First-principles data

## reduced-density amorphous InGaZnO₄ (ρ = 5.24 g cm⁻³), O atom (bonded to 1 In, 1 Ga and 1 Zn; to 1 In, 1 Ga and 2 Zn without the defect; 3.31 Å from the defect) at interstitial H (charge +1; as a hydroxyl; nearest metals In at 2.4 Å, In at 2.6 Å, Ga at 2.9 Å, Ga at 3.0 Å and Zn at 3.2 Å)
r²SCAN results
remark: not checked against measurements; a learned potential made the glass; without the cell's charged background, about 0.2 eV higher per unit of positive charge; with the core hole its sign may differ
initial-state oxygen 1s core-electron binding energy minus its mean value in the film without defects: -0.25 eV
defect-induced initial-state shift in the O 1s binding energy of the same atom: -0.10 eV